Simulation summary

crystal; space group; functional; result; experiment
tetragonal HfSn₂SiO₈; #119; DFT (r2SCAN); electron band mass 0.34 m_0; -
monoclinic Al₂Si₂O₇; #12; r²SCAN+D3(BJ); "minimum optical phonon frequency ω_min at the Γ point (imaginary modes negative) 45.84 1/cm; ε∞ (isotropic average) 2.890; static refractive index n(0) averaged over directions 1.700"; Al2Si2O7 (high-pressure phase): refractive index 1.757 (at 589 nm, mean index, synthesised above about 100 kbar, possible OH content)